Calculated properties

[optB88-vdW] Ba2HfOS3 (Immm): hole mass (harmonic mean over directions) = 0.605 m_e
[SCAN] Ba2LuAsO6 (Fm-3m) (remark: doubtful): hole mass (harmonic mean over directions) = 1.670 m_e
[GLLB-SC] ordered BeCd0.5Hg0.5Se2 (I-4): hole mass (harmonic mean over directions) = 0.457 m_e
[r2SCAN+D3(BJ)-ATM] MgBeSe2 (I-42d): hole mass (harmonic mean over directions) = 0.553 m_e